Compound	Case	Method	Remark	Result
V_O with added H near the a-HfO2/a-SiO2 interface	1.2 Å into the amorphous HfO2 from interface 1	r2SCAN meta-GGA	one site in one model; a nearby site is lower; a lower state of another sort isn't counted; a lower structure may be missing; the passivant doesn't stay bonded at the defect; not checked against measurements	dissociation energy for release of a free H atom, defect charge q = +2 in both initial and final states 1.34 eV
V_O with added H near the a-HfO2/a-In3GaZn2O8 interface	5.1 Å into the amorphous HfO2 from interface 1	HISS	one site in one model; the defect moves or rebonds away from this site; a lower structure may be missing; not checked against measurements	energy required to remove the H atom to a free atom, with the Fermi level at the CBM of amorphous In3GaZn2O8 2.58 eV
Sn_Ga + H near the interface of amorphous HfO2 on amorphous InGa3Zn2O8	2.6 Å into the amorphous InGa3Zn2O8 from interface 1	HSE06 hybrid DFT	one site in one model; includes a wider rearrangement of the stack; not checked against measurements	H binding energy with EF at the valence band edge of a-InGa3Zn2O8 (free-atom reference, positive = bound) 6.20 eV; Eb(H) at EF = midgap of a-InGa3Zn2O8 (vs. free H atom, Eb > 0 means bound) 4.77 eV; energy required to remove the H atom to a free atom, with the Fermi level at the CBM of amorphous InGa3Zn2O8 3.34 eV
an O dangling bond (backed by three Hf) with added H near the interface of amorphous HfO2 on monolayer MoS2	2.0 Å into the amorphous HfO2 from interface 1	HSE06+D3(BJ)	one site in one model; the carrier is trapped on other atoms nearby; a lower structure may be missing; not checked against measurements	dissociation energy for release of a free H atom, defect charge q = 0 in both initial and final states 4.75 eV; binding energy (positive if bound) relative to a free H atom (Fermi level at the VBM of monolayer MoS2) 4.75 eV